Calculated properties

AgSbSe in Pnma | r²SCAN | theoretical E_g: 0.18 eV
lutetium tungsten nitride LuWN3 in R3c | r²SCAN | hydrogenic donor ionization energy E_D: 4.9 meV | effective Bohr radius of a hydrogenic donor: 29.2 Å | static dielectric constant for point-charge screening: 49.6
ScGaO3 in C2/m | HSE | theoretical smallest direct band-gap energy E_g,dir: 5.33 eV | theoretical band-gap energy (incl. SOC): 5.33 eV
TiAg40Si7O32 in Cm | r2SCANh | atomic volume: 14.2 A^3/atom
Cu3ScO6 in P-3m1 | r²SCAN | modulus of rigidity (G): 46 GPa | Young's modulus: 124 GPa
niobium telluride Nb3Te4 in P6_3/m | r2SCAN+rVV10 | net magnetic moment μ: 0.00 μB per atom
tin vanadium oxide SnV2O6 in P-31m | r2SCAN+rVV10 | formation enthalpy: -2.40 eV atom⁻¹
Sillén X1 phase BiBaO2Br | HSE | theoretical smallest direct band-gap energy E_g,dir: 4.33 eV
Sn7GeO40S8 in P-1 | r2SCANh | formation enthalpy: -1.51 eV atom⁻¹
SrAg2GeSe4 in I222, (001) surface | r2SCAN+rVV10 | surface energy: 0.48 J/m²
Pb4Sb2Te2S5 in R-3m | r2SCAN+rVV10 | net magnetic moment μ: 0.00 μB per atom
CrCeSbO6 in P-31c | r2SCAN+U | modulus of rigidity (G): 70 GPa | Young's modulus: 185 GPa
Sb2Se2S in Pnma | G₀W₀@r2SCAN (with r2SCAN's spin-orbit coupling added) | theoretical minimum direct band gap (G0W0+SOC): 1.66 eV | theoretical ΔE_g (direct minus fundamental, SOC-corrected G0W0): 0.09 eV
Pt3Ag2 in R-3m | r²SCAN | atomic volume: 15.9 A^3/atom
Ca2Ge3O8 in C2/m | the study of doping limits (r2SCAN, against HSE06's band edges) | p-type pinning level E_pin − E_VBM: 1.05 eV | n-type doping limit below the conduction band minimum: 0.25 eV
magnesium mercury telluride MgHgTe2 in R3m, O interstitial defect | the study of a defect (r2SCAN+rVV10, against HSE06's band edges) | formation energy of the defect with the Fermi level at mid-gap, under growth conditions that favour it: 2.64 eV | interstitial E_f at E_F = E_g/2 (elemental chemical potential): -1.44 eV